formula	system	method	remark	Hf-177 isotropic HFCC [MHz]	axial part (A∥ − A<sub>iso</sub>)/2 of the ¹⁷⁷Hf hyperfine tensor [MHz]
baddeleyite-type hafnium dioxide	defect pair of a W substitutional on Hf and a La substitutional on Hf (W<sub>Hf</sub>–La<sub>Hf</sub>), charge +2, spin 1/2, about C1 symmetry, nucleus: Hf with 7 O at 2.01 to 2.24 Å, 2.22 Å from the atom with the most spin	r2SCAN on HSE06 geometries	the isotropic part lacks core polarization	-8.77	-0.45